Calculated properties

Ca2FeIr2 (Immm) by r2SCAN + SOC → MAE density 0.42 MJ/m³, magnetic anisotropy ΔE 0.26 meV per magnetic atom
Ba2Ni2In (C2/m) by r2SCAN+rVV10 → distance to the convex hull 106 meV atom⁻¹, E_coh per atom 3.54 eV/atom, total density of states (TDOS) at EF 0.70 per eV per atom, Sommerfeld constant without mass enhancement 8.30 mJ/(mol K²), volumetric mass density 5.32 g/cc